Calculated properties

Within PBE0-D3(BJ)//ωB97X-D3(BJ), the gas-phase dissociative ionization e⁻ + NiH(acac) → NiH + acac⁺ (rearranged) + 2 e⁻ (acac: acetylacetonato) (remark: not checked against measurements) is found to have a thermochemical threshold at 0 K of 11.92 eV.
Cl-atom loss on electron ionization of gaseous MoCl(NH₂) (products: Mo(NH₂)⁺ + Cl + 2 e⁻) was studied in ωB97M-V//ωB97X-D3(BJ) (remark: not checked against measurements), where its thermochemical threshold at 0 K equals 11.20 eV.
Within r2SCAN-D4//ωB97X-D3(BJ), the gas-phase ion-pair formation e⁻ + Ru(NH2)2 → Ru(NH2)⁺ + NH2⁻ + e⁻ (remark: not checked against measurements; a ground state's spin is unsure) is found to have a thermochemical threshold at 0 K of 9.93 eV.
Cl⁻ production by DEA to gas-phase ReCl₅ with ReCl₄ as the neutral fragment was studied in r2SCAN-D4//ωB97X-D3(BJ) (remark: not checked against measurements), where its thermochemical threshold at 0 K equals -0.68 eV.
Within PBE0-D3(BJ)//ωB97X-D3(BJ), the gas-phase ion-pair formation e⁻ + GaMe(OAc) → GaMe⁺ + OAc⁻ + e⁻ (remark: not checked against measurements) is found to have a thermochemical threshold at 0 K of 7.71 eV.
the process GeH₃Cl(g) + e⁻ → GeH₂Cl(g) + H⁺(g) + 2e⁻ was studied in CCSD(T)//ωB97X-D3(BJ) (remark: not checked against measurements), where its thermochemical threshold at 0 K equals 17.16 eV.
the gas-phase dissociative ionization e⁻ + RhMe2 → RhMe⁺ + CH3 + 2 e⁻ was studied in PBE0-D3(BJ)//ωB97X-D3(BJ) (remark: not checked against measurements), where its thermochemical threshold at 0 K equals 10.21 eV.
Within B2GP-PLYP-D3(BJ)//ωB97X-D3(BJ), the gas-phase electron-impact dissociative ionization ScBr + e⁻ → Br⁺ + Sc + 2e⁻ (remark: not checked against measurements; includes a large, rough spin-orbit shift; a ground state's spin is unsure) is found to have a thermochemical threshold at 0 K of 15.49 eV.
Within B2GP-PLYP-D3(BJ)//ωB97X-D3(BJ), the gas-phase dissociative electron attachment e⁻ + ZnMe2(PH3) → ZnMe(PH3)⁻ (as loosely held pieces) + CH3 (remark: not checked against measurements) is found to have a thermochemical threshold at 0 K of 2.25 eV.
Within B2GP-PLYP-D3(BJ)//ωB97X-D3(BJ), the gas-phase ion-pair formation e⁻ + La(iPrCp)3 → La(iPrCp)2⁺ (rearranged) + iPrCp⁻ + e⁻ (remark: not checked against measurements) is found to have a thermochemical threshold at 0 K of 6.84 eV.
Within ωB97M-V//ωB97X-D3(BJ), the formation of the CO⁺/HfF₄⁻ ion pair in electron collisions with free HfF₄(CO) molecules (remark: not checked against measurements) is found to have a thermochemical threshold at 0 K of 14.13 eV.
Within r2SCAN-D4//ωB97X-D3(BJ), O⁻ formation via the gas-phase ion-pair process NbO + e → O⁻ + Nb⁺ + e (remark: not checked against measurements; an atom's spin-orbit lowering may be too small) is found to have a thermochemical threshold at 0 K of 13.11 eV.